DFT results

Formula  Symmetry  Functional  Remark  Result
I4/mmm Cs2HgO2(001) on F-43m GaSb(100)  -  r2SCAN+rVV10 with HSE06 band edges  -  VBO (Cs₂HgO₂ relative to GaSb) -3.13 eV; CBO (Cs₂HgO₂ relative to GaSb) -0.337 eV
tetragonal Ag₂GaAlS₄  I4̄, no. 82  HSEsol  -  net magnetization 0.00 μB/atom
cubic BaF₂(110) covered by trigonal SrSb₂O₆(101̄1)  -  r2SCAN+rVV10 with HSE06 band edges  -  VBO (SrSb₂O₆ relative to BaF₂) 1.37 eV; CBO (SrSb₂O₆ relative to BaF₂) -2.60 eV
tetragonal ZrO₂(001) covered by tetragonal Cu₂ZnGeS₄(001)  -  r2SCAN+rVV10 with HSE06 band edges  -  VBO (Cu₂ZnGeS₄ relative to ZrO₂) 3.79 eV; CBO (Cu₂ZnGeS₄ relative to ZrO₂) -0.243 eV
Hf3AlC2 MAX phase  P63/mmc  r2SCAN+rVV10  -  adhesion energy per unit area on Ru(0001) calculated with r2SCAN+rVV10 5.47 J/m2
V3Ni on amorphous Al2O3  -  r2SCAN with HSE06 band edges  a learned potential made the glass; doubtful  Schottky barrier height for holes 4.32 eV
La-terminated X1 oxyorthosilicate-structured La₂SiO₅(010)–Pt(111) interface  -  r2SCAN+rVV10 with HSE06 band edges  -  Schottky barrier height for electrons 3.36 eV
a-Al₀.₆Zn₀.₄O₁.₃/GaN  -  r2SCAN with hybrid band edges  a learned potential made the glass  valence-edge offset (barrier for holes) 1.17 eV
Cmcm NiB(010) on F-43m ZnTe(110)  -  r2SCAN+rVV10  -  shortest film–substrate distance 2.36 Å; interface dipole 0.397 eV
tetragonal Ba₂ZnN₂(101) with a cubic Mg₂Sn(111) overlayer, coincidence cell 2  -  r2SCAN+rVV10  -  interface separation energy 1.39 J/m2; shortest film–substrate distance 2.03 Å; interface dipole 2.43 eV
orthorhombic Bi₂GeO₅(100) with a L12 ScRh₃(100) overlayer  -  r2SCAN+rVV10  this method failed a lab check: work of separation  interface separation energy 2.93 J/m2
orthorhombic CaNb₂O₄(100) with a CrB-type NiB(010) overlayer  -  r2SCAN+rVV10  -  shortest film–substrate distance 2.38 Å; interface dipole 1.49 eV
SiO₂(001) (P4₁2₁2) covered by cubic SrF₂(111)  -  r2SCAN+rVV10 with HSE06 band edges  -  VBO (SrF₂ relative to SiO₂) -0.647 eV; CBO (SrF₂ relative to SiO₂) 0.869 eV
GaAs–In₀.₁₈₇₅Al₀.₀₆₂₅Ga₀.₇₅As₀.₂₅P₀.₇₅ heterointerface on GaAs(001)  -  HSE06 + SOC  -  CBO (In₀.₁₈₇₅Al₀.₀₆₂₅Ga₀.₇₅As₀.₂₅P₀.₇₅ relative to GaAs) 0.281 eV; VBO (GaAs relative to In₀.₁₈₇₅Al₀.₀₆₂₅Ga₀.₇₅As₀.₂₅P₀.₇₅) 0.295 eV; calculated Eg(GaAs) 1.30 eV; calculated Eg(In₀.₁₈₇₅Al₀.₀₆₂₅Ga₀.₇₅As₀.₂₅P₀.₇₅) 1.88 eV
Cmcm YSi(010) on P63/mmc BN(0001)  -  r2SCAN+rVV10  this method failed a lab check: work of separation  interface separation energy 0.423 J/m2
TaB₂/AlAs(110)  -  DFT (r2SCAN)  -  interfacial energy σ 1.43 J/m2
RbOCN  Ima2  DFT (r2SCAN)  -  net magnetization 0.00 μB/atom
CsCl-type YbIn(100)/orthorhombic Sr₃GeO(010) stack  -  r2SCAN+rVV10 with HSE06 band edges  this method failed a lab check: a barrier's change between two metals on one substrate  Schottky barrier height for electrons 0.736 eV; Schottky barrier height for holes -0.0781 eV
AlP/Al0.4375Ga0.5625P on Al0.5625Ga0.4375P(001)  -  HSE06 + SOC  -  CBO (Al₀.₄₃₇₅Ga₀.₅₆₂₅P relative to AlP) 0.341 eV; VBO (AlP relative to Al₀.₄₃₇₅Ga₀.₅₆₂₅P) -0.345 eV; calculated Eg(AlP) 2.23 eV; calculated Eg(Al₀.₄₃₇₅Ga₀.₅₆₂₅P) 2.23 eV
rock-salt MgO(100) with a 1T-PdTe₂(0001) overlayer  -  r2SCAN+rVV10  this method failed a lab check: work of separation  interface separation energy 0.373 J/m2
CuAu(101) on TiN(001) (rock salt structure)  -  r2SCAN+rVV10  -  work of interfacial separation per unit area 1.72 J/m2; W_adh (upper limit 2 × metal surface energy) 1.72 J/m2; contact angle (CA) 77.3 deg; interfacial distance 2.62 Å
cubic InP(111)B covered by rhombohedral RbErS₂(0001), coincidence cell 2  -  r2SCAN+rVV10 with HSE06 band edges  4f levels left out  VBO (RbErS₂ relative to InP) -0.920 eV; CBO (RbErS₂ relative to InP) 0.860 eV
orthorhombic Cu₂GeTe₃(101)/zircon-type GdVO₄(100) stack  -  r2SCAN+rVV10 with HSE06 band edges  this method failed a lab check: a barrier's change between two metals on one substrate; 4f levels left out  Schottky barrier height for electrons 0.567 eV; Schottky barrier height for holes 3.89 eV
chalcopyrite CaGeN₂(101) with a fluorite-type PrH₂(111) overlayer, coincidence cell 2  -  r2SCAN+rVV10  this method failed a lab check: work of separation  interface separation energy 1.62 J/m2